Computed values

Within transition-state theory on optB88-vdW//r²SCAN+rVV10 (no better than guessing on published processes), the initial uptake of bis(diethylamino)silane with no inhibitor on clean molybdenum (110) versus OH-terminated amorphous SiO₂ (4.1 OH/nm²) (precursor pressure of 10 Pa) (remark: r2SCAN+rVV10 missed its lab check on sticking probabilities; first steps on ideal surfaces, not a film's selectivity; one patch of a glass that a learned potential made; the reference surface relaxed to a lower form; the slab has a lower form; this approach missed its lab check on selectivity; uptake on Mo(110) may be too high) is found to have a lg of the substrate-to-substrate uptake rate ratio, Mo(110) divided by SiO₂, T = 150 °C of 0.0, a lg of the substrate-to-substrate uptake rate ratio, Mo(110) divided by SiO₂, T = 250 °C of 0.0 and a lg of the substrate-to-substrate uptake rate ratio, Mo(110) divided by SiO₂, T = 350 °C of 0.3.